Calculated properties

[r2SCAN+rVV10] ZnGa2GeAs4 (I-42m): modulus of rigidity = 46 GPa, elastic modulus = 114 GPa
[r2SCAN] Co3Ge4Si3 (Im-3m): modulus of rigidity = 91 GPa, elastic modulus = 228 GPa
[r2SCAN+rVV10] ZnInNS (R3m): modulus of rigidity = 42 GPa, elastic modulus = 112 GPa
[r2SCAN+U] lead nickelate (R-3): modulus of rigidity = 64 GPa, elastic modulus = 168 GPa
[r2SCAN] Lu2Be2CoAlO8 (P21/c): modulus of rigidity = 94 GPa, elastic modulus = 243 GPa
[r2SCAN+U] LaCu2O4 (C2/m): modulus of rigidity = 42.5 GPa, elastic modulus = 109 GPa
[r2SCAN] Rb2Sn2O3 (P42/nnm): modulus of rigidity = 20 GPa, elastic modulus = 49 GPa
[r2SCAN] Fe2Ni (Cmcm): modulus of rigidity = 66 GPa, elastic modulus = 177 GPa